Computed values

amorphous multicomponent oxide with In, Ga and Zn cations in a mole ratio of 2:3:1, H atom (neighbours Ga at 1.65 Å (which has 4 O), In at 2.29 Å (5 O); nearest O at 2.63 and 2.63 Å) at an O vacancy holding one H (charge 0; as H on metal; the missing O was bonded to 2 In and 2 Ga; nearest metals Ga at 2.0 Å, Ga at 2.0 Å, In at 2.5 Å, In at 2.5 Å and In at 3.5 Å) by r2SCAN (remark: not checked against measurements; a learned potential made the glass; this form is never the stable one in HSE06) → ¹H Fermi contact hyperfine coupling 96 MHz, weakest principal hyperfine coupling to the hydrogen-1 nucleus 89.0 MHz, ¹H hyperfine interaction along the principal axis of second-strongest coupling 91.0 MHz, A_max(¹H) (hyperfine principal value of largest magnitude) 107 MHz
amorphous multicomponent oxide with In, Ga and Zn cations in a mole ratio of 1:3:2, H that isn't a hydroxyl's at an O vacancy holding one H (charge 0; with one electron trapped on metals) by LAK on r²SCAN geometries (remark: not checked against measurements; a learned potential made the glass; such forms are almost never the stable ones; some sites may ionize in a larger cell; some sites have a separate and much higher structure than the next lower charge's) → isotropic ¹H hyperfine coupling, mean over the 7 sites where it's bonded to 1 Ga and 1 Zn 73 MHz, isotropic ¹H hyperfine coupling, mean over the 3 sites where it's bonded to 1 In and 1 Ga 102 MHz
low-density non-crystalline InGaZnO4 (mass density 4.75 g/cm³), H atom (neighbours Zn at 1.75 Å (which has 3 O), Zn at 1.76 Å (3 O), In at 2.33 Å (6 O); nearest O at 2.69 and 2.70 Å) at an O vacancy holding one H (charge 0; as H on metal; the missing O was bonded to 1 In and 3 Zn; nearest metals Zn at 1.8 Å, Zn at 1.9 Å, In at 2.1 Å, Zn at 2.3 Å and Zn at 3.4 Å) by LAK on r²SCAN geometries (remark: not checked against measurements; a learned potential made the glass; this form is never the stable one in HSE06) → ¹H Fermi contact hyperfine coupling 9.7 MHz, weakest principal hyperfine coupling to the hydrogen-1 nucleus 8.7 MHz, ¹H hyperfine interaction along the principal axis of second-strongest coupling 9.1 MHz, A_max(¹H) (hyperfine principal value of largest magnitude) 11.3 MHz
gallium zinc oxide (amorphous, 1 Ga per 5 Zn), H atom (neighbours Zn at 1.63 Å (which has 3 O), Zn at 1.71 Å (3 O); nearest O at 2.49 and 2.79 Å) at an O vacancy holding one H (charge 0; as H on metal; the missing O was bonded to 5 Zn; nearest metals Zn at 2.0 Å, Zn at 2.2 Å, Zn at 2.2 Å, Zn at 2.4 Å and Zn at 2.5 Å) by LAK on r²SCAN geometries (remark: not checked against measurements; a learned potential made the glass; it may ionize in a larger cell; this form is never the stable one in HSE06) → ¹H Fermi contact hyperfine coupling 47.4 MHz, weakest principal hyperfine coupling to the hydrogen-1 nucleus 44.5 MHz, ¹H hyperfine interaction along the principal axis of second-strongest coupling 44.7 MHz, A_max(¹H) (hyperfine principal value of largest magnitude) 52.9 MHz
indium gallium oxide (amorphous, 1 In per 1 Ga), H atom (neighbours Ga at 1.55 Å (which has 3 O), In at 1.95 Å (6 O); nearest O at 2.33 and 2.38 Å) at an O vacancy with one H 3.1 Å away (charge 0; as H on metal; the missing O was bonded to 1 In and 2 Ga; the metals nearest to the vacant site are Ga at 1.9 Å, Ga at 2.2 Å, In at 2.2 Å, Ga at 2.6 Å and Ga at 3.5 Å) by LAK on r²SCAN geometries (remark: not checked against measurements; a learned potential made the glass; it may ionize in a larger cell; this form is never the stable one in HSE06) → ¹H Fermi contact hyperfine coupling 7.4 MHz, weakest principal hyperfine coupling to the hydrogen-1 nucleus 5.6 MHz, ¹H hyperfine interaction along the principal axis of second-strongest coupling 6.3 MHz, A_max(¹H) (hyperfine principal value of largest magnitude) 10.4 MHz